DFT results

1. MgYSn2 in I4/mmm, tetragonal, neutral Mg-on-Sn antisite defect, 36 atoms per supercell: GGA-PBEsol average DOS within approximately ±0.4 eV of the Fermi level 0.494 states/eV per atom
2. Mn2PtCu in F222, orthorhombic: GGA-PBEsol (remark: not the ground state) longitudinal sound speed in the polycrystalline material 4.620 km s⁻¹, shear sound speed (polycrystalline) 2.409 km s⁻¹, elastic Debye temperature θD 338.6 K
3. (010)-oriented Ag2CrGaF8 surface in Cmmm, orthorhombic, 11.4 Å slab: HISS total magnetic moment per atom 0.2 μB/atom
4. Y2Pd2In, (100) thin film, ~8 Å thick, outermost Pd replaced by Ge: HSE calculated band gap 0.0 eV
5. MgHfTiO5 in Cmc2_1, orthorhombic: GGA-PBEsol calculated band gap 3.2 eV
6. Ca2Ti2SO5 in Fmm2: evGW0@r2SCAN calculated band gap 5.1 eV
7. VGa3 in I4/mmm, tetragonal: HISS average DOS within approximately ±0.4 eV of the Fermi level 0.139 states/eV per atom
8. cristobalite-type GeO2 in P4_12_12, tetragonal, Ir-for-Ge substitution, 1 out of 8: GGA-PBEsol (remark: doubtful) substitution energy E_sub 5.9 eV